Simulation summary

Compound, Symmetry, Case, Theory, Remark, O 1s binding energy shift relative to defect-free bulk in the initial-state approximation (single atom 3.1 Å from the defect centre) [eV], "Initial-state O 1s core-level shift (CLS) in binding energy vs. pristine bulk, mean over 2 atoms 3.2 Å from the defect centre [eV]", O 1s binding energy shift relative to defect-free bulk in the initial-state approximation (single atom 4.7 Å from the defect centre) [eV]
monoclinic HfO2, P21/c, "P on O's site, charge -1, on the O site with 3 Hf at 2.04 to 2.14 Å", DFT-r2SCAN, such values missed their lab check, -0.19, -0.10, -0.31